Calculated properties

* RuNi₂Si₆ (space group Immm, #71), neutral Si on the Ni site (Si_{Ni}), simulation box of 36 atoms: PBEsol density of states within about 0.4 eV of the Fermi level 0.227 states/eV per atom
* Hf₂CSn MAX phase: r2SCAN density of states within about 0.4 eV of the Fermi level 0.334 states/eV per atom
* SrIn₂Ag (space group P4/mmm, #123): PBEsol density of states within about 0.4 eV of the Fermi level 0.380 states/eV per atom
* Si₇C (space group P-43m, #215), neutral Cu interstitial (Cuᵢ), simulation box of 32 atoms: GFN1-xTB (tight binding) density of states within about 0.4 eV of the Fermi level 0.395 states/eV per atom
* Ba₃Ca₃Hg₄ (space group Amm2, #38): r2SCAN density of states within about 0.4 eV of the Fermi level 0.913 states/eV per atom
* Ag (space group Fm-3m): LDA (remark: doubtful) density of states within about 0.4 eV of the Fermi level 0.254 states/eV per atom
* Ta₂PdS₆ (space group C2/m, #12), neutral vacant S site (Va_{S}) (site 1 of 3), simulation box of 27 atoms: PBE density of states within about 0.4 eV of the Fermi level 0.248 states/eV per atom
* Heusler MnCo₂Si (space group Fm-3m, #225): r2SCAN density of states within about 0.4 eV of the Fermi level 0.269 states/eV per atom, spin polarisation near the Fermi level 95.92 %, largest spin moment on one atom 3.021 μB; vs expt.: ordered moment 3.6 μB (L21, for Mn)
* Ge2Si2C (space group R3m): PBE+D3 density of states within about 0.4 eV of the Fermi level 0.150 states/eV per atom
* K₂PbP₃ (space group R-3m, #166): r2SCAN (remark: doubtful) density of states within about 0.4 eV of the Fermi level 0.303 states/eV per atom
* 1T-PtSe2 (space group P-3m1): PBE+D3(BJ) density of states within about 0.4 eV of the Fermi level 0.259 states/eV per atom
* Hf3CN2 (space group P2/m), O substituting for N (site 1 of 3), 25% O: r2SCAN density of states within about 0.4 eV of the Fermi level 0.267 states/eV per atom
* VW₂N₃ (space group Amm2, #38): r2SCAN density of states within about 0.4 eV of the Fermi level 0.486 states/eV per atom
* Hf₄Al₂CN (space group P-3m1, #164), neutral C on the N site (C_{N}), simulation box of 32 atoms: PBEsol density of states within about 0.4 eV of the Fermi level 0.335 states/eV per atom
* SnGe₆Si (space group P3m1, #156): optB86b-vdW density of states within about 0.4 eV of the Fermi level 0.078 states/eV per atom
* Hf₃SSe₂Te₃, neutral vacant Te site (Va_{Te}) (site 2 of 3) in a sheet, simulation box of 27 atoms: PBEsol (remark: doubtful) density of states within about 0.4 eV of the Fermi level 0.344 states/eV per atom